Computed values

We ran harmonic transition-state theory on RPBE//rev-vdW-DF2 on the reaction SiBrI3* → SiI3* + Br* on Si-terminated ZrSi2(021) (axes c < a < b) (remark: an adsorbed state has a lower form, perhaps behind a barrier; the surface itself rearranges; only an estimate, as no saddle converged; the reactant is unbound in this method, so this means little) and found that its log10 kf(200 °C) in s⁻¹ is 6.9, its log10 kf(300 °C) in s⁻¹ is 7.8 and its log10 kf(400 °C) in s⁻¹ is 8.3. We ran PBE0-D3(BJ)/SMD//B3LYP-D4 on acid-promoted Zr-O bond hydrolysis of Zr(OSiH3)2(OH)-OSiH3 by H3O⁺ in aqueous solution (cluster model of Zr silicate) (3 additional explicit water molecules, 1 M etchant, hydrolysis) (remark: this method missed its lab check; includes the metal's uptake of water; the metal may hold too few waters; forms with a further bridge, which can be much lower, were left out) and found that its Gibbs free energy of association of the separated reactants into the reactant complex at 25 °C is -37.1 kJ mol⁻¹, its G(TS) − ΣG(isolated reactants) for Zr–O bond cleavage at 25 °C is 16.6 kJ mol⁻¹ and its Gibbs energy ΔG of the post-reactive complex relative to the reactants at infinite separation (25 °C) is -5.1 kJ mol⁻¹. When one impact of a neutral 15 eV Ar atom on Si(100)-(2×1):Br with one Br per dimer Si atom (0° incidence, aimed 0.1 Å from the midpoint of the widest opening between the uppermost atoms, line of flight 1.90 Å from a Si atom lying 1.2 Å beneath the top and 0.15 Å from another Si atom lying 2.5 Å beneath the top, T_slab = 0 K, depths below the topmost host atom (negative above)) is calculated with r2SCAN molecular dynamics (remark: one trajectory, not a mean), the instantaneous penetration depth of the projectile at 163.8 fs is 0.82 Å, the instantaneous penetration depth of the projectile at 370.8 fs is -0.70 Å and the instantaneous penetration depth of the projectile at 577.5 fs is -2.86 Å. We ran rev-vdW-DF2 on the reaction Ir(acac)(CO)* → Ir(CO)* + acac* on Ir(100) (acac: acetylacetonate) (remark: the saddle is mainly another motion than the bond's breaking) and found that its iridium-oxygen distance in the activated complex (bond being broken) is 2.41 Å, its ν_imag of the transition state (magnitude, slab frozen) is 50 1/cm, its net charge on the adsorbate at the saddle point (Bader partitioning) is -0.40 e and its zero-point energy contribution to the forward activation barrier is -0.02 eV. We ran ωB97M-V//ωB97X-D3(BJ) on the gas-phase dissociation BMe2Ph → BMe2 + Ph (remark: not checked against measurements) and found that its bond dissociation energy (BDE) at 0 K is 5.04 eV. We ran DFT-r2SCAN on a Ga atom (bonded to 6 O at 1.88 to 2.20 Å) in a-InGaO (In:Ga = 1:2) (melt-quench model no. 7, without defects) (remark: such values missed their lab check; a learned potential made the glass) and found that its ⁷¹Ga quadrupolar coupling constant C_Q is 14.8 MHz and its quadrupolar asymmetry is 0.62. We ran DFT-r2SCAN on GaAs in F-43m (under a constant hydrostatic pressure of 8 GPa, in tension along [100], other stresses relaxed, stress and strain counted from the hydrostatic state) (remark: past the first instability in r2SCAN) and found that its transverse strain ε_[010] under an applied tensile strain of 25% is -6.2 %. When gaseous Sb(tBu)Cl (name: (tert-butyl)chloroantimony) is calculated with ωB97M-V//ωB97X-D3(BJ) (remark: not checked against measurements), the EA (adiabatic) is 1.51 eV. When F on O's site next to Hf on La's site in hexagonal La2O3 in P-3m1 (charge +2, on the O site with 6 La at 2.73 Å) is calculated with DFT-r2SCAN (remark: such values missed their lab check, which had only other elements), the La 3d core-electron binding energy shift ΔCEBE referenced to defect-free bulk (initial-state model, mean of 2 atoms at a distance of 3.0 Å from the defect centre) is 0.26 eV, the La 3d core-electron binding energy shift ΔCEBE referenced to defect-free bulk (initial-state model, mean of 2 atoms at a distance of 3.1 Å from the defect centre) is 0.27 eV, the La 3d core-electron binding energy shift ΔCEBE referenced to defect-free bulk (initial-state model, mean of 2 atoms at a distance of 4.0 Å from the defect centre) is 0.38 eV, the initial-state ΔBE(La 3d) vs. defect-free crystal (single atom at r = 4.3 Å from defect center) is 0.16 eV and the initial-state ΔBE(La 3d) vs. defect-free crystal (single atom at r = 5.1 Å from defect center) is 0.32 eV. When a Ga atom (bonded to 4 O; 3.60 Å from the defect) at an O vacancy (charge 0; the missing O was bonded to 2 Ga and 1 Zn; nearest metals Ga at 1.5 Å, Ga at 1.5 Å, Zn at 2.1 Å, Zn at 3.0 Å and Zn at 3.4 Å) in a-GaZnO (Ga:Zn = 1:5) is calculated with DFT-r2SCAN (remark: not checked against measurements; a learned potential made the glass; with the core hole its sign may differ), the initial-state Ga 1s binding energy relative to the average for gallium in the defect-free film is 0.05 eV and the initial-state contribution to the Ga 1s binding energy shift, referenced to the same atom with no defect present is -0.09 eV. When the etch reaction TiO2(s) + 4 Htfac(g) → Ti(tfac)4(g) + 2 H2O(g) (tfac = trifluoroacetylacetonate) of TiO2 (bulk) in P42/mnm is calculated with r2SCAN+rVV10, the overall ΔE per removed atom is 0.37 eV. We ran HSE06 on r2SCAN geometries on an O atom (bonded to 3 Ga; 3.85 Å from the defect) at interstitial H (charge +1; as a hydroxyl; nearest metals Ga at 2.4 Å, Zn at 2.6 Å, Ga at 2.6 Å, Zn at 3.1 Å and Ga at 3.1 Å) in a-GaZnO (Ga:Zn = 5:1) (remark: such values missed their lab check; a learned potential made the glass; includes a lasting rearrangement of the glass) and found that its nuclear quadrupole coupling constant C_Q of ¹⁷O is 5.36 MHz. We ran PBEsol on HSE06 geometries on Pt_Si in 4H-silicon carbide (4H polytype, Si(h) site, q = +1, S = 1/2, symmetry ~Cs) and found that its spin population summed over all C atoms is 0.56 electrons, its spin population summed over all Pt atoms is 0.27 electrons and its spin population summed over all Si atoms is 0.17 electrons. When the Y_Hf-H_i associate in zircon-type hafnium silicate (charge state -1, total spin 1/2, approximate point group C1) is calculated with PBEsol on HSE06 geometries (remark: this charge is never the stable one), the spin population summed over all H atoms is 0.54 electrons, the spin population summed over all Hf atoms is 0.03 electrons, the spin population summed over all O atoms is 0.42 electrons, the spin population summed over all Si atoms is 0.01 electrons and the spin population summed over all Y atoms is 0.00 electrons. We ran PBEsol on r2SCAN+rVV10 geometries on a free-standing (001) film of 6 cation layers cut from monoclinic (P21/c) ZrO2 (2×1 cell, bare, doped with 1 Hf for Zr per 54 Å² cell, dopants in the outermost cation layer) (remark: the same calculation in r2SCAN+rVV10 missed its lab check) and found that its segregation energy from the film's middle (negative if favorable) is 0.066 eV per Hf. We ran B3LYP-D4/C-PCM on the Ge(SiH3)3-H cluster modelling SiGe, with its Ge-H bond oxidized by H2O2 + HCl in aqueous solution (concerted oxidation pathway, 3 extra explicit waters, 1 mol L⁻¹ pre-associated etchant) (remark: this method missed its lab check; ωB97M-V's barriers for Ge and SiGe are far above those from measured etch rates) and found that its Gibbs free energy at 25 °C of the upper point relative to the lower point (points taken from the ωB97M-V barrier) is 101.5 kJ mol⁻¹.